First-principles data

| formula | space group | observed | theory | result |
|---|---|---|---|---|
| rhombohedral YInAl2O6 | R32 | - | GGA-PBE | crystallographic density D_x 5.666 g/cm^3; average nearest-neighbor distance 1.966 Å; length of lattice vector a 5.275 Å; cell length c 12.91 Å; mean interatomic distance between yttrium and its 3 nearest neighbouring atoms 2.193 Å; mean interatomic distance between indium and its 3 nearest neighbouring atoms 2.118 Å |
| monoclinic Y9ScIn2N12 | C2/m | - | GGA-PBE | crystallographic density D_x 6.059 g/cm^3; average nearest-neighbor distance 2.393 Å; length of lattice vector a 5.954 Å; unit cell dimension b 10.31 Å; cell length c 11.27 Å; conventional unit cell angle β 100.1 deg |
| orthorhombic ZrV2W3Si3 | Amm2 | - | r²SCAN | crystallographic density D_x 10.22 g/cm^3; average nearest-neighbor distance 2.515 Å; length of lattice vector a 3.263 Å; unit cell dimension b 12.00 Å; cell length c 6.877 Å; mean interatomic distance between zirconium and its 11 nearest neighbouring atoms 2.845 Å |
| orthorhombic C3Si5 | Amm2 | - | GGA-PBEsol | crystallographic density D_x 2.950 g/cm^3; average nearest-neighbor distance 1.955 Å; length of lattice vector a 3.179 Å; unit cell dimension b 6.638 Å; cell length c 9.417 Å; mean interatomic distance between carbon and its 4 nearest neighbouring atoms 1.951 Å |
| trigonal Ga4PN3 | P3m1 | - | GGA-PBE | crystallographic density D_x 5.304 g/cm^3; average nearest-neighbor distance 2.016 Å; length of lattice vector a 3.370 Å; cell length c 11.20 Å; mean interatomic distance between nitrogen and its 4 nearest neighbouring atoms 2.020 Å; mean interatomic distance between phosphorus and its 4 nearest neighbouring atoms 2.275 Å |
| monoclinic ordered Al0.5In0.5P0.5As0.5 | Pm | - | GGA-PBE | crystallographic density D_x 4.139 g/cm^3; average nearest-neighbor distance 2.471 Å; length of lattice vector a 7.149 Å; unit cell dimension b 4.124 Å; cell length c 7.154 Å; conventional unit cell angle β 109.6 deg |
| monoclinic ordered RbSn2Cl2.5Br2.5 | Cm | - | GGA-PBE | crystallographic density D_x 3.786 g/cm^3; average nearest-neighbor distance 2.820 Å; length of lattice vector a 11.91 Å; unit cell dimension b 15.12 Å; cell length c 8.419 Å; conventional unit cell angle β 135.0 deg |
| HfTiTa2O8 | I4/mmm | - | GGA-PBEsol | crystallographic density D_x 9.855 g/cm^3; average nearest-neighbor distance 2.128 Å; length of lattice vector a 4.944 Å; cell length c 9.873 Å; mean interatomic distance between hafnium and its 8 nearest neighbouring atoms 2.161 Å; mean interatomic distance between titanium and its 8 nearest neighbouring atoms 2.156 Å |
| AsSbS3 | C2/m | AsSbS3 (getchellite, P21/c): density 3.92 g/cm³ | r2SCAN+D3(BJ) | crystallographic density D_x 4.092 g/cm^3; average nearest-neighbor distance 2.368 Å; length of lattice vector a 13.92 Å; unit cell dimension b 3.653 Å; cell length c 9.404 Å; conventional unit cell angle β 96.34 deg |
| monoclinic Ti3VO8 | Cm | - | GGA-PBE | crystallographic density D_x 3.718 g/cm^3; average nearest-neighbor distance 1.846 Å; length of lattice vector a 12.20 Å; unit cell dimension b 3.745 Å; cell length c 6.594 Å; conventional unit cell angle β 107.0 deg |
| monoclinic ordered ThSe0.5S2.5 | Pm | - | r2SCAN+D3(BJ) | crystallographic density D_x 5.540 g/cm^3; average nearest-neighbor distance 2.506 Å; length of lattice vector a 5.455 Å; unit cell dimension b 4.170 Å; cell length c 9.359 Å; conventional unit cell angle β 98.03 deg |
| Y2CuAu | Fm-3m | - | GGA-PBE | crystallographic density D_x 8.136 g/cm^3; average nearest-neighbor distance 3.074 Å; length of lattice vector a 7.100 Å; mean interatomic distance between copper and its 8 nearest neighbouring atoms 3.074 Å; mean interatomic distance between gold and its 8 nearest neighbouring atoms 3.074 Å |
| monoclinic La2LuAlO6 | C2/m | - | GGA-PBEsol | crystallographic density D_x 7.593 g/cm^3; average nearest-neighbor distance 2.034 Å; length of lattice vector a 9.666 Å; unit cell dimension b 5.588 Å; cell length c 5.654 Å; conventional unit cell angle β 124.4 deg |
| cubic ordered PbTe0.75S0.25 | Pm-3m | - | GGA-PBEsol | crystallographic density D_x 8.178 g/cm^3; average nearest-neighbor distance 3.160 Å; length of lattice vector a 6.321 Å; mean interatomic distance between sulfur and its 6 nearest neighbouring atoms 3.160 Å; mean interatomic distance between tellurium and its 6 nearest neighbouring atoms 3.160 Å |
| orthorhombic ordered InP0.4As0.6 | Imm2 | - | GGA-PBEsol | crystallographic density D_x 5.280 g/cm^3; average nearest-neighbor distance 2.576 Å; length of lattice vector a 4.249 Å; unit cell dimension b 21.23 Å; cell length c 6.002 Å; mean interatomic distance between indium and its 4 nearest neighbouring atoms 2.601 Å |
| triclinic ordered Sn0.5Ge0.5Te0.5Se0.5 | P1 | - | GGA-PBE | crystallographic density D_x 5.648 g/cm^3; average nearest-neighbor distance 2.754 Å; length of lattice vector a 6.174 Å; unit cell dimension b 6.184 Å; cell length c 7.418 Å; mean interatomic distance between tellurium and its 6 nearest neighbouring atoms 3.121 Å |
| cubic LiMg2Ga | Fm-3m | - | GGA-PBE | crystallographic density D_x 2.775 g/cm^3; average nearest-neighbor distance 2.898 Å; mean interatomic distance between gallium and its 8 nearest neighbouring atoms 2.898 Å |
| tetragonal Ba2TiVO6 | P4/mmm | - | GGA-PBE | crystallographic density D_x 6.135 g/cm^3; average nearest-neighbor distance 2.148 Å; length of lattice vector a 5.650 Å; cell length c 3.980 Å; mean interatomic distance between barium and its 12 nearest neighbouring atoms 2.822 Å |
| monoclinic Zr3Si2GeN8 | C2 | - | GGA-PBE | crystallographic density D_x 4.929 g/cm^3; average nearest-neighbor distance 1.823 Å; length of lattice vector a 9.527 Å; unit cell dimension b 7.449 Å; cell length c 6.721 Å; conventional unit cell angle β 133.4 deg |
| GaBAl2As2Sb2 | Cm | - | GGA-PBEsol | crystallographic density D_x 4.787 g/cm^3; average nearest-neighbor distance 2.328 Å; length of lattice vector a 13.26 Å; unit cell dimension b 4.000 Å; cell length c 6.996 Å; conventional unit cell angle β 99.37 deg |
| monoclinic Ag2ZnSiSO3 | Pc | - | r²SCAN | crystallographic density D_x 5.544 g/cm^3; average nearest-neighbor distance 1.936 Å; length of lattice vector a 5.798 Å; unit cell dimension b 5.185 Å; cell length c 9.181 Å; conventional unit cell angle β 122.4 deg |
| tetragonal HfSnGe2O8 | I-4m2 | - | GGA-PBEsol | crystallographic density D_x 6.848 g/cm^3; average nearest-neighbor distance 1.811 Å; length of lattice vector a 6.627 Å; cell length c 6.300 Å; mean interatomic distance between germanium and its 4 nearest neighbouring atoms 1.754 Å |
| orthorhombic Fe3Co2Pt | Cmmm | - | GGA-PBEsol | crystallographic density D_x 11.38 g/cm^3; average nearest-neighbor distance 2.491 Å; mean interatomic distance between platinum and its 12 nearest neighbouring atoms 2.571 Å |
| orthorhombic ordered Ga0.5Al0.5N | Pmn2_1 | - | GGA-PBE | crystallographic density D_x 4.627 g/cm^3; average nearest-neighbor distance 1.915 Å; length of lattice vector a 3.172 Å; unit cell dimension b 5.495 Å; cell length c 5.136 Å; mean interatomic distance between gallium and its 4 nearest neighbouring atoms 1.965 Å |
| cubic ordered Hf0.75Zr0.25N | Pm-3m | - | GGA-PBE | crystallographic density D_x 12.00 g/cm^3; average nearest-neighbor distance 2.277 Å; length of lattice vector a 4.555 Å; mean interatomic distance between zirconium and its 6 nearest neighbouring atoms 2.277 Å; mean interatomic distance between hafnium and its 6 nearest neighbouring atoms 2.277 Å |
| orthorhombic ordered Ga0.5Al0.5Sb0.75As0.25 | Fmm2 | - | GGA-PBE | crystallographic density D_x 4.642 g/cm^3; average nearest-neighbor distance 2.578 Å; length of lattice vector a 8.627 Å; unit cell dimension b 8.632 Å; cell length c 12.18 Å; mean interatomic distance between arsenic and its 4 nearest neighbouring atoms 2.518 Å |
| triclinic ordered Hf0.25Zr0.75O2 | P1 | - | GGA-PBE | crystallographic density D_x 6.969 g/cm^3; average nearest-neighbor distance 2.075 Å; length of lattice vector a 5.088 Å; unit cell dimension b 5.117 Å; cell length c 5.309 Å; mean interatomic distance between hafnium and its 7 nearest neighbouring atoms 2.158 Å |
| monoclinic HfZr2Sn3N8 | C2/m | - | GGA-PBEsol | crystallographic density D_x 7.393 g/cm^3; average nearest-neighbor distance 2.118 Å; length of lattice vector a 11.05 Å; unit cell dimension b 6.430 Å; cell length c 6.395 Å; conventional unit cell angle β 124.9 deg |
| MgZnCd3O5 | Cm | - | GGA-PBEsol | crystallographic density D_x 5.926 g/cm^3; average nearest-neighbor distance 2.033 Å; length of lattice vector a 11.46 Å; unit cell dimension b 3.398 Å; cell length c 8.416 Å; conventional unit cell angle β 119.9 deg |
| cubic Al3BP4 | P-43m | - | GGA-PBEsol | crystallographic density D_x 2.491 g/cm^3; average nearest-neighbor distance 2.160 Å; length of lattice vector a 5.238 Å; mean interatomic distance between aluminum and its 4 nearest neighbouring atoms 2.352 Å; mean interatomic distance between boron and its 4 nearest neighbouring atoms 2.045 Å |
| hexagonal Ni6AsP2 | P-6 | - | GGA-PBEsol | crystallographic density D_x 8.048 g/cm^3; average nearest-neighbor distance 2.271 Å; length of lattice vector a 5.900 Å; cell length c 3.348 Å; mean interatomic distance between phosphorus and its 9 nearest neighbouring atoms 2.293 Å; mean interatomic distance between arsenic and its 9 nearest neighbouring atoms 2.474 Å |
| MgCdIn3AlO8 | R3m | - | GGA-PBEsol | crystallographic density D_x 6.014 g/cm^3; average nearest-neighbor distance 2.032 Å; length of lattice vector a 6.333 Å; cell length c 15.17 Å; mean interatomic distance between magnesium and its 4 nearest neighbouring atoms 2.066 Å; mean interatomic distance between cadmium and its 4 nearest neighbouring atoms 2.161 Å |